Computed values

According to r2SCAN on HSE06 geometries, a pair made of a Nb dopant on a Zr site and a C dopant on an O site in monoclinic ZrO2 (charge 0, spin 1/2, on the O site with 4 Zr at a mean 2.21 Å, about C1 symmetry, nucleus: Nb with 6 O at 1.94 to 2.33 Å and 1 C at 2.01 Å, part of the defect, 2.01 Å from the atom with the most spin) (remark: this charge is never the stable one) has a ∫(ρ↑ − ρ↓) dV over the atom's Voronoi cell of -0.011 electrons.
According to r2SCAN on r2SCAN+rVV10 geometries, 2H-MoTe2 (P63/mmc) with Sb on 2.08% of the Te sites (5.4×10²⁰ cm⁻³) (bulk layered crystal, periodic array of neutral dopants, at the undoped r2SCAN+rVV10 lattice, no spin-orbit coupling) (remark: not checked against measurements) has a doping-induced shift of the lowest sublevel of the split valence band edge of -0.316 eV, a spectral weight (SW) of the lowest of the levels split from the top of the valence band of 10 %, a ΔE on doping of the 2nd-lowest split VBM level of 0.074 eV and a share of the valence-band-edge spectral weight in the second-lowest split level of 89 %.
According to PBEsol ΔSCF on r2SCAN geometries, La on Hf's site next to interstitial Cu in monoclinic HfO2 in P21/c (charge 0, atom: Hf with 7 O at 2.02 to 2.26 Å and 1 Cu at 2.50 Å, 2.5 Å from the defect) (remark: such values missed their lab check, which had only other elements; the frozen core may make Hf's shifts 10 to 20% too large) has a Hf 4f core-electron binding energy shift (ΔCEBE) relative to the pristine lattice of -0.32 eV.
According to r2SCAN with a full core hole, an O atom (neighbours Ga at 1.83 Å (which has 4 O), Ga at 1.84 Å (4 O), Zn at 1.96 Å (4 O)) in amorphous oxide of Ga and Zn in the atomic ratio 1:5 (quenched sample no. 4, free of defects, convolved with a 1 eV broadening function, energies calibrated on the observed peak of ZnO) (remark: such values missed their lab check; a learned potential made the glass) has an onset energy of the oxygen K-edge NEXAFS spectrum at the 0.25 Mb level of 532.49 eV, an intensity-weighted mean energy of the O K-edge absorption (528–548 eV) of 538.92 eV, an O K-edge XAS peak position (1st of 3 peaks) of 534.7 eV, an O K-edge NEXAFS peak energy (2nd peak out of 3) of 537.7 eV and a hν at O K-edge XAS peak 3 of 3 of 541.3 eV.
According to ωB97X-D3(BJ), gaseous Ru(C2H5)(CH3S)(CO)2 has a magnitude of the dipole moment of 1.84 D.
According to HSE06, a pair made of a missing O atom and a C dopant on an O site in α-Al2O3 (spin-polarized, total moment 1 μB at charge state -1 and 0 μB at charge state -2, not the lowest-energy structure but a metastable one at charge state -2) has a configuration-coordinate difference ΔQ between the q = -1 and q = -2 equilibrium geometries of 2.10 amu^½ Å and a maximum atomic displacement between charge states -1 and -2 of 0.28 Å.
According to r2SCAN+rVV10, In_5 on β-Si3N4(10-10) (4.5 NH2 nm⁻² and 4.5 NH nm⁻²) (lowest-energy structure lying parallel to the surface) (remark: the flat form isn't level) has a minimum intra-cluster In-In bond length of 2.84 Å, a d_min to surface N of 2.55 Å, a net Bader charge of the cluster of 0.12 e, a net spin magnetization of the cluster by Hirshfeld partitioning of 0.8 μB and an adhesion energy of the cluster to the support, without cluster relaxation energy (positive = attractive) of 1.55 eV.
According to rev-vdW-DF2, CH3CH2O adsorbed on Rh(111) precovered with 1.9 (Cp) per nm² (1.57 nm² cell) (remark: this method missed its lab check on clean surfaces) has a formation energy taking CH4(g), H2O(g) and H2(g) as reference states of 1.36 eV.
According to DD-r2SCAN, diffusion of the Sn_Si-V_Si complex in 3C-SiC (path: the lowest for long-range travel, charge +1) (remark: not checked against measurements) has a minimum eigenvalue of ΔPij = Pij(saddle) − ⟨Pij(ground state)⟩, averaged over orientations, P being the elastic dipole tensor (positive for expansion) of 5.8 eV, an intermediate principal value of the saddle-point elastic dipole tensor relative to the orientation-averaged ground state (positive = expansive) of 15.5 eV and a maximum eigenvalue of the elastic dipole difference P_saddle − ⟨Pgs⟩, with ⟨ ⟩ the average over orientations (positive = expansive) of 35.9 eV.
At the DD-r2SCAN level, a Cu dopant on a Sn site in rutile SnO2 in No. 136 (spin magnetic moments of 3 and 2 μB in charge states 0 and -1, respectively) (remark: the spin is unsure) shows an acceptor ionization energy (0/−) of 1.43 eV and a charge-state transition level (0/−) under the CBM of 2.56 eV.
At the HISS level, an As dangling bond bonded to three Ga in the HfO2/GaAs(110) interfacial region (1.3 Å into the GaAs from interface 1, the upper (110) face of GaAs against HfO2, total charge +1, reaction: As-H + H on an anion → bare As + H2) (remark: one path at one site in one model; an end point may not be fully relaxed; more than one step, with one saddle converged; HSE06 and r2SCAN have different tops; not checked against measurements) shows a forward activation energy of 1.98 eV.
According to r2SCAN ΔSCF, a pair made of a missing S atom and a Nb dopant on a W site in tungstenite (WS2) in No. 194 (2H polytype, at the measured lattice, charge -1, atom: Nb with 5 S at 2.42 to 2.44 Å and 2 W at 3.05 Å, part of the defect) (remark: such values missed their lab check, which had only other elements) has a Nb 3d binding energy minus that of niobium substituting for tungsten in charge state -1 of 0.05 eV, an initial-state contribution to the Nb 3d core-level shift relative to substitutional Nb on the W site in charge state -1 of 0.11 eV and a final-state screening term in ΔEB(Nb 3d) relative to Nb_W(q = -1) of -0.06 eV.
At the r2SCAN ΔSCF level, a Zn atom (neighbours O at 1.90 and 1.96 Å; H at 1.55 Å; nearest metal Zn at 2.98 Å; 1.55 Å from the defect) at an O vacancy holding two H (charge 0; as two H on metals; the missing O was bonded to 3 In and 1 Ga; nearest metals Ga at 1.9 Å, In at 2.3 Å, In at 2.4 Å, In at 2.8 Å and Zn at 3.3 Å) in low-density a-InGaZnO4 (ρ = 5.53 g/cm³) (remark: not checked against measurements; a learned potential made the glass; includes a lasting rearrangement of the glass) shows a ΔEB(Zn 2p) with respect to the pristine-film Zn average of 0.49 eV.
According to rev-vdW-DF2, the band of the O-C stretch of CH bonded to two C and O (mixed with the C-C stretch of CH3 bonded to C; one mode per cell) at the reacting site after the step AlMe2(OiPr) → AlMe(OiPr)* + Me* on pristine Mo(110) slab (slab model with a cell area of 1.1 nm²) (remark: the product may have lower forms) has a mean bond length ⟨r⟩ of the stretching bonds of 1.471 Å.
According to r2SCAN, a Zn atom (bonded to 4 O; 2.26 Å from the defect) at interstitial H (charge -1; as H on metal; nearest metals Zn at 1.8 Å, In at 1.9 Å, Zn at 2.3 Å, Zn at 2.9 Å and In at 3.5 Å) in amorphous oxide of In and Zn in the atomic ratio 2:1 (remark: such values missed their lab check; a learned potential made the glass; usually not the lowest form at this charge) has an electric quadrupole interaction constant C_Q(⁶⁷Zn) of 26.3 MHz and an electric field gradient asymmetry parameter of 0.89.
At the HSE06 on r2SCAN geometries level, a Ga atom (bonded to 5 O; 3.84 Å from the defect) at interstitial H (charge +1; as a hydroxyl; nearest metals Zn at 2.3 Å, Ga at 2.3 Å, Zn at 2.8 Å, Ga at 2.9 Å and Ga at 3.0 Å) in amorphous 1:3:2 indium-gallium-zinc oxide (remark: such values missed their lab check; a learned potential made the glass; includes a lasting rearrangement of the glass) shows a ⁷¹Ga quadrupolar coupling constant C_Q of 14.4 MHz.
At the HSE06 level, Al on Si's site in ZrSiO4 in I41/amd (charge +1, spin 1, about C2 symmetry, nucleus: Si with 4 O at 1.62 to 1.63 Å, 3.28 Å from the atom with the most spin, mean of 2 alike) (remark: a lower, rearranged state exists; the isotropic part lacks core polarization) shows a weakest principal silicon-29 hyperfine coupling of 1.32 MHz, a ²⁹Si hyperfine parameter A2 (principal values ordered by magnitude) of 1.86 MHz and a ²⁹Si principal hyperfine coupling constant of largest magnitude of 2.05 MHz.
At the LAK on r2SCAN geometries level, a Zn atom (bonded to 4 O; 3.64 Å from the defect) at an O vacancy with one H 3.4 Å away (charge -1; as H on metal; the missing O was bonded to 1 In, 1 Ga and 2 Zn; the metals nearest to the vacant site are In at 1.4 Å, In at 2.1 Å, In at 2.1 Å, Zn at 3.0 Å and Ga at 3.4 Å) in amorphous 4:2:3 indium-gallium-zinc oxide (remark: such values missed their lab check; a learned potential made the glass; metals trap two of the electrons, and in HSE06 such forms are almost never as stable as charge +1; the sign means little, as η is near 1) shows an electric quadrupole interaction constant C_Q(⁶⁷Zn) of 23.7 MHz.
According to PBEsol, tetragonal (P42/nmc) Hf0.5Zr0.5O2 with Y on 6.25% of the cation sites and P on 6.25% of the cation sites (stress-free, one quasi-random Hf14Zr14Y2P2O64 cell) (remark: not checked against measurements; the tetragonal cell is distorted, and is tetragonal only on average) has a direction-averaged optical permittivity of 5.12.
According to r2SCAN on r2SCAN+rVV10 geometries, a C atom (in C8H24N4Ta; bonded to 3 H and N; C-N 1.45 Å; one of 2 alike) of the adsorbed product of the step Ta(NMe2)5 → Ta(NMe2)4* + NMe2* on pristine (101) facet of anatase TiO2 (coverage = 0.86/nm2) (remark: the product may have lower forms) has a ground-state q_Bader(C) of 0.41 e, a C Bader charge (core-hole state, incl. hole charge) of -0.75 e, an adsorbate Bader electron gain in the core-hole state (overstates charge transfer) of 0.29 and a spread of the C 1s initial-state shifts across like atoms (highest minus lowest) of 0.07 eV.
At the r2SCAN level, Be diffusing by the vacancy mechanism in NbC in No. 225 (occupying the Nb lattice site, associated with a missing Nb atom) (remark: not checked against measurements) shows a vacancy–solute binding energy, positive for attraction of -0.14 eV.
At the r2SCAN ΔSCF on r2SCAN+rVV10 geometries level, a C atom (bonded to H and 2 C) of intact adsorbed acetylacetone (enol) on fluorinated wurtzite ZnO(10-10) with 11.9 F per nm² (coverage = 0.75/nm2) (remark: not checked against measurements; the surface is metastable, as it has a lower form; at best metastable, as a reacted form is lower; a bond of the surface opens) shows a C 1s binding energy shift relative to C bonded to H and 2 C in gas-phase acetylacetone of 1.09 eV, an initial-state part of the C 1s shift (relative to C bonded to H and 2 C in gaseous Hacac) of 2.09 eV and a final-state (screening) part of the C 1s shift (relative to C bonded to H and 2 C in gaseous Hacac) of -1.00 eV.
At the ωB97X-D3(BJ) level, the gas-phase abstraction Mo(PhMe)2 + CH3 → Mo(cyclo[C(CH2)CHCHCHCHCH])(PhMe) + CH4 shows a distance between the C and H atoms of the reacting bond in the first reactant of 1.10 Å, a C-H Mayer BO (reacting bond, reactant 1) of 0.96, an atomic charge of Mo in the first reactant from Hirshfeld population analysis of 0.24 e and a Hirshfeld charge q(C) at the first reactant's reaction site of -0.11 e.
According to PBEsol at r2SCAN's lattice, Y on Al's site next to interstitial N in wurtzite AlN in P63mc (charge -1, Cs symmetry, local vibrational mode: the highest of 2) has a ν_harm of 1121 cm⁻¹.